First-principles data

- FeMn4Ni4 intermetallic in I4/mmm, tetragonal: BEEF-vdW (remark: not the ground state; doubtful) magnetic moment 0.05 μB/atom
- Sc3CoCu2 in P2/m: DFT (LDA) magnetic moment 0.00 μB/atom
- Ni4SnSiO8 in F-43m, at 4 GPa: TM magnetic moment 0.57 μB/atom
- RbFeSe2 in C2/c: r²SCAN0 magnetic moment 0.00 μB/atom
- CoCu2Ni intermetallic in C2/m, monoclinic: DFT-HSE06 magnetic moment 0.72 μB/atom
- CoGa2Se4 (cobalt gallium selenide) in I-42m, tetragonal, (001) in-plane biaxial strain of +1.5%: r²SCAN+rVV10 magnetic moment 0.00 μB/atom
- CoNi3 intermetallic in I4/mmm, tetragonal: GAM magnetic moment 0.97 μB/atom [measured: CoNi3 (Fm-3m): saturation moment per atom 0.9 μB (extrapolated to 0 K and infinite field, magnetic induction)]
- WCrSr2O6 double perovskite in I4/m, tetragonal: DFT-PBEsol magnetic moment 0.20 μB/atom
- CoBi2O6 (cobalt bismuth oxide) in P-31m, trigonal, ε_[0001] = +1.6%, uniaxial: DFT-PBEsol magnetic moment 0.33 μB/atom
- DyHBr2 in P63/mmc, hexagonal: rVV10 magnetic moment 1.25 μB/atom
- YTiBr6 in R3: DFT (LDA) magnetic moment 0.12 μB/atom
- Sc3Ti3In2 intermetallic in Amm2, orthorhombic: DFT (LDA) magnetic moment 0.00 μB/atom
- Cd2MnI5Cl in Cm, -3% uniaxial strain along [100]: PBEsol+SOC magnetic moment 0.55 μB/atom
- MnAu2Ga intermetallic in Fm-3m, cubic, ε_[110] = -1.2%, uniaxial: WC magnetic moment 0.99 μB/atom
- α-AuO2F6, at p = 1 GPa: PBEsol+SOC magnetic moment 0.11 μB/atom
- FeRuRhGe (iron ruthenium rhodium germanide) in F-43m, cubic: vdW-DF2 magnetic moment 1.08 μB/atom
- VMoS3Se in P3m1, trigonal: HSE06+D3(BJ) magnetic moment 0.17 μB/atom
- MnCo3Se4 (manganese cobalt selenide) in P-43m, cubic: PBEsol+SOC (remark: doubtful) magnetic moment 0.49 μB/atom
- Fe2Bi2O7 (iron bismuth oxide) in C2/m, monoclinic: DFT-r2SCAN magnetic moment 0.73 μB/atom
- Ca5VO6 (calcium vanadium oxide) in C2/m, monoclinic, ε_[010] = -1%, uniaxial: DFT-r2SCAN (remark: not the ground state) magnetic moment 0.25 μB/atom
- Cr2RuIr5 in I4/mmm: DFT-PBEsol magnetic moment 0.24 μB/atom
- Mn2RhIn in F-43m: DFT-r2SCAN (remark: not the ground state) magnetic moment 2.04 μB/atom
- Fe8Co2GaSn in I4/mmm: DFT-HSE06 (remark: doubtful: it relaxed to a cell whose proportions differ from the given one's by over 8%) magnetic moment 2.31 μB/atom
- Fe2CoPd in Cmmm: DFT-PBEsol magnetic moment 1.83 μB/atom
- Ba2CeRuO6 (barium cerium ruthenium oxide) in Fm-3m, cubic: DFT-r2SCAN magnetic moment 0.20 μB/atom
- MgEu4Se2Te3 in R3m, rhombohedral: DFT-PBEsol magnetic moment 2.79 μB/atom
- Fe2RuIn3 intermetallic in P4/mmm, tetragonal: WC magnetic moment 0.64 μB/atom
- MnZnSi in I4/mmm: DFT-r2SCAN (remark: doubtful) magnetic moment 0.25 μB/atom
- TiBiS2 (titanium bismuth sulfide) in P-6m2, hexagonal, fixed TiBiSe2 cell: DFT-r2SCAN magnetic moment 0.21 μB/atom
- YMoGe (yttrium molybdenum germanide) in P4/nmm, tetragonal: WC magnetic moment 0.04 μB/atom
- nickel(II) oxide in R-3m, rhombohedral, ε_[11-20] = -2.25%, uniaxial: DFT-HSE06 magnetic moment 0.00 μB/atom
- Ba2RuGaO6 (barium ruthenium gallium oxide) in Fm-3m, cubic: rSCAN (remark: not the ground state) magnetic moment 0.30 μB/atom